Computed values

We ran DFT (r2SCAN) on NaCl-type AlN with 4.17% Li and 8.33% Hf substitution on the cation sublattice (fully relaxed Al42Hf4Li2N48 supercell, one special quasi-random structure) (remark: not checked against measurements) and found that its a lattice parameter is 4.110 Å. We ran DFT (LDA) on NaCl-type MgO supercell (16 f.u.) with 1 Li substituting for Mg and 1 F substituting for O (lowest-energy config. found, stress = 0, SG I4mm, pseudocubic a ≤ b ≤ c) (remark: not checked against measurements) and found that its unit cell parameter a is 4.154 Å, its unit-cell edge length b is 4.163 Å, its c-axis length is 4.163 Å and its volume per f.u. is 18.00 Å³. When a (001)-stacked superlattice of perovskite-structured BaTiO3 and BaZrO3 (stacking 3/1, all stresses relaxed, Pmc2₁ structure, pc axes, a no longer than b) is calculated with DFT (LDA) (remark: not checked against measurements), the unit cell parameter a is 4.027 Å, the unit-cell edge length b is 4.027 Å, the c-axis length is 3.971 Å, the volume per f.u. is 64.38 Å³, the average inter-octahedral bond angle at the shared anions is 170.9 degrees and the largest deviation of α, β or γ from 90° is 0.2 degrees. When Ti/C co-substituted zinc-blende Al0.67Sc0.33N with cation-site Ti and anion-site C fractions of 8.33% and 8.33% respectively (fully relaxed Al28Sc16Ti4C4N44 supercell, one special quasi-random structure) is calculated with DFT-PBEsol (remark: not checked against measurements), the a lattice parameter is 4.563 Å. When NaCl-type GaN with 4.17% Mg and 2.08% Ta substitution on the cation sublattice (fully relaxed Ga45Mg2TaN48 supercell, one special quasi-random structure) is calculated with DFT (r2SCAN) (remark: not checked against measurements), the a lattice parameter is 4.230 Å. We ran DFT (r2SCAN) on NaCl-type ZnO with 4.17% Na and 4.17% B substitution on the cation sublattice (fully relaxed Zn44Na2B2O48 supercell, one special quasi-random structure) (remark: not checked against measurements) and found that its a lattice parameter is 4.284 Å. We ran DFT (r2SCAN) on the polar Pca2₁ phase of Hf0.5Zr0.5O2 with 18.8 cat.% Pr and compensating vacancies on 4.69% of O sites (fully relaxed Hf13Zr13Pr6O61 supercell, one special quasi-random structure) (remark: not checked against measurements; the polar phase is strongly distorted) and found that its a lattice parameter is 5.281 Å, its cell parameter b is 5.167 Å and its unit-cell parameter c is 5.196 Å. We ran DFT-PBEsol on NaCl-type AlN with 8.33% Be and 8.33% Ge substitution on the cation sublattice (fully relaxed Al40Be4Ge4N48 supercell, one special quasi-random structure) (remark: not checked against measurements) and found that its a lattice parameter is 4.044 Å. We ran DFT (LDA) on layered hexagonal (held flat) ZnO with Cd on 25% of the cation sites (clamped to the wurtzite phase's (0001) plane at +2% biaxial strain, one quasi-random Zn36Cd12O48 cell) (remark: not checked against measurements) and found that its a lattice parameter is 3.344 Å and its unit-cell parameter c is 4.760 Å. We ran DFT (LDA) on NaCl-type AlN with 8.33% In and 8.33% Gd substitution on the cation sublattice (fully relaxed Al40In4Gd4N48 supercell, one special quasi-random structure) (remark: not checked against measurements) and found that its a lattice parameter is 4.178 Å. When ZnO, layered hexagonal, buckling suppressed by constraint, cation-site dopants Na (4.17%) and Al (4.17%) (fully relaxed Zn44Na2Al2O48 supercell, one special quasi-random structure) is calculated with r2SCAN+rVV10 (remark: not checked against measurements), the a lattice parameter is 3.418 Å and the unit-cell parameter c is 4.423 Å. We ran DFT (LDA) on rock salt AlN with Mg on 18.8% of the cation sites and compensating vacancies on 6.25% of the N sites (stress-free, one quasi-random Al39Mg9N45 cell) (remark: not checked against measurements) and found that its a lattice parameter is 4.079 Å. We ran r2SCAN+rVV10 on sphalerite-type ZnO with 8.33% Na occupancy of the cation sites and a compensating vacancy fraction of 4.17% on the O sites (fully relaxed Zn44Na4O46 supercell, one special quasi-random structure) (remark: not checked against measurements) and found that its a lattice parameter is 4.568 Å. We ran DFT-PBEsol on NaCl-type AlN with 8.33% Ga and 8.33% Y substitution on the cation sublattice (fully relaxed Al40Ga4Y4N48 supercell, one special quasi-random structure) (remark: not checked against measurements) and found that its a lattice parameter is 4.154 Å. We ran r2SCAN+rVV10 on NaCl-type ZnO with 16.7% Na and 16.7% In substitution on the cation sublattice (fully relaxed Zn32Na8In8O48 supercell, one special quasi-random structure) (remark: not checked against measurements) and found that its a lattice parameter is 4.361 Å. We ran r2SCAN+rVV10 on Al0.75Sc0.25N with 6.25% cation-site Zr doping compensated by 2.08% cation-site vacancies in the layered-hexagonal (h-BN-type) phase, layers held planar (lattice-matched in plane to wurtzite (0001), biaxially strained by 0%, one SQS supercell (Al32Sc12Zr3N48)) (remark: not checked against measurements) and found that its a lattice parameter is 3.276 Å and its unit-cell parameter c is 4.507 Å. We ran r2SCAN+rVV10 on rock salt AlN with Ga on 4.17% of the cation sites and Gd on 4.17% of the cation sites (stress-free, one quasi-random Al44Ga2Gd2N48 cell) (remark: not checked against measurements) and found that its a lattice parameter is 4.101 Å. We ran DFT (LDA) on the 8-formula-unit BaZrO3 perovskite supercell with 4 Sn substituted for Zr (stress-free crystal modeled by one SQS with P2/m symmetry, pseudocubic lattice constants a ≤ b ≤ c) (remark: not checked against measurements; its symmetry isn't settled) and found that its unit cell parameter a is 4.114 Å, its unit-cell edge length b is 4.114 Å, its c-axis length is 4.121 Å, its volume per f.u. is 69.76 Å³ and its average inter-octahedral bond angle at the shared anions is 176.0 degrees.